Simulation summary

At the DFT (PBE) level, the (100) surface of TiVO4 in I-4m2 (5.7 Å film) shows a surface energy γ of 0.5 J/m². According to DFT (PBEsol), the (100) surface of RuCuAl4 in I422 (8.9 Å film) has a surface energy γ of 1.8 J/m². According to DFT (PBE), the (11-20) surface of wurtzite CdTe in P63mc (9.3 Å film) has a surface energy γ of 0.2 J/m². At the MS2 level, the (001) surface of Ta3Ge4Si2 in C2 (6.7 Å film) (remark: doubtful: it includes the strain energy of another functional's geometry) shows a surface energy γ of 2.4 J/m². At the r2SCAN meta-GGA level, the (11-20) surface plane of ordered AlP0.5As0.5 in P3m1, no. 156 (11.9 Å film) (remark: doubtful: it includes the strain energy of another functional's geometry) shows a surface energy γ of 0.8 J/m². According to revPBE, the (100) surface plane of ordered PdGe0.5Si0.5 in Pmn2_1, no. 31 (5.2 Å film) (remark: doubtful: it includes the strain energy of another functional's geometry) has a surface energy γ of 1.1 J/m². Measurements on TiO2 (rutile, P42/mnm) find a mean surface energy of 2.2 J/m² (surface enthalpy). At the Buckingham (force field) level, the (010) surface plane of titanium(IV) oxide in Pnma, no. 62 (5.6 Å film) shows a surface energy γ of 0.7 J/m². According to PET-OMat-S (machine-learned potential), the (11-20) surface of 6R-CaSi2 in R-3m (7.8 Å film) has a surface energy γ of 0.9 J/m². At the DFT (PBEsol) level, the (11-20) surface of HfSiC2 in R3m (8.2 Å film) shows a surface energy γ of 1.7 J/m². At the PET-OMat-S (machine-learned potential) level, the (010) surface plane of nickel vanadium telluride NiVTe4 in P2_1/m, no. 11 (7.2 Å film) shows a surface energy γ of 0.4 J/m². According to r2SCAN meta-GGA, the (001) surface plane of Pt2Mo-type VNi2 (7.5 Å film) (remark: doubtful: it includes the strain energy of another functional's geometry) has a surface energy γ of 3.0 J/m². At the PET-MAD-S 1.6 (machine-learned potential) level, the (110) surface of RuAl2 in I4/mmm (4.5 Å film) shows a surface energy γ of 1.9 J/m². According to DFT (PBE), the (11-20) surface plane of W-Ru compound WRu in R-3m, no. 166 (6.9 Å film) (remark: doubtful: it includes the strain energy of another functional's geometry) has a surface energy γ of 2.8 J/m². According to r2SCAN+D3(BJ)-ATM, the (11-20) surface of Ga2PSb in R3m (6.2 Å film) has a surface energy γ of 0.7 J/m². According to DFT (PBE), the (001) surface plane of rutile-type palladium difluoride in P4_2/mnm, no. 136 (6.9 Å film) has a surface energy γ of 0.6 J/m². In experiments on InAs (F-43m), the surface energy is 0.43 J/m² (single crystal, (110) face, indentation). According to r2SCAN meta-GGA, the (10-10) surface plane of WZ indium monoarsenide (3.7 Å film) has a surface energy γ of 0.4 J/m². At the SevenNet-0 (machine-learned potential) level, the (11-20) surface of InAlAsSb in P3m1 (6.4 Å film) shows a surface energy γ of 0.3 J/m². At the DFT (PBEsol) level, the (001) surface plane of C49-titanium disilicide (8.9 Å film) (remark: doubtful: it includes the strain energy of another functional's geometry) shows a surface energy γ of 1.9 J/m². According to rSCAN, the (11-20) surface plane of YTeCl in P6_3mc, no. 186 (8.5 Å film) (remark: doubtful: it includes the strain energy of another functional's geometry) has a surface energy γ of 0.4 J/m². At the DFT-LDA level, the (110) surface plane of ordered Ga0.5Al0.5As in Pmn2_1, no. 31 (7.2 Å film) (remark: doubtful: it includes the strain energy of another functional's geometry) shows a surface energy γ of 1.2 J/m². According to MACE-MPA-0 (machine-learned potential), the (110) surface plane of Ru-Pt-Ni compound Ru2PtNi in P4mm, no. 99 (3.8 Å film) has a surface energy γ of 2.3 J/m². According to PET-MAD-S 1.6 (machine-learned potential), the (0001) surface plane of hexagonal niobium disilicide (8.8 Å film) has a surface energy γ of 2.3 J/m². At the PBE+D3(BJ) level, the (11-20) surface plane of cadmium tin telluride CdSnTe3 in R3m, no. 160 (8.8 Å film) (remark: doubtful: it includes the strain energy of another functional's geometry) shows a surface energy γ of 0.3 J/m². At the PET-MAD-S 1.6 (machine-learned potential) level, the (010) surface of TiNbSi4 in Amm2 (5.3 Å film) shows a surface energy γ of 2.2 J/m².